Computed values

When ScGa2AlN4 (space group P-42m) is calculated with PET-OMat-S (machine-learned potential), the E_f is -0.96 eV per atom.